crystal  case  functional  remark  activation barrier relative to the adsorbed state [eV]
a-TiO2 slab with 4.1 surface OH per nm²  reaction O-H* + MoO2(acac)2 → O-MoO2(acac)* + Hacac (MoO2(acac)2 = bis(acetylacetonato)dioxomolybdenum), 1.46 nm² cell  ωB97M-V//r2SCAN+rVV10  r2SCAN+rVV10 missed its lab check on barriers; a lower path may exist; a lower, reacted state exists; one patch of a glass that a learned potential made; the saddle may be that of another motion  0.88